crystal	space group	system	theory	E_strain [meV/atom]	mean in-plane stress σ_∥ (positive = tensile) [GPa]
CuAgHgSnS4	No. 82	+0.75% (001) biaxial strain	DFT-r2SCAN	0.443	0.408